First-principles data

| compound | symmetry | system | functional | result |
|---|---|---|---|---|
| FrRb2TaO4 | I-42m | (001)-plane biaxial strain: -1% | DD-PBE0 | theoretical smallest direct gap 6.604 eV |
| ordered Sr0.5Ca0.5O | I41/amd | - | LDA | theoretical smallest direct gap 3.304 eV |
| CrGa2S4 | P-3m1 | (0001)-plane biaxial strain: +0.75% | PBEsol+DMFT | theoretical band gap 0.0 eV |
| NiPtAl4 | P4/mmm | - | BEEF-vdW | density of states within about 0.4 eV of the Fermi level 0.419 states/eV per atom; energy of mixing from PtAl2 and NiAl2 in the Fm-3m structure 4.246 meV/atom |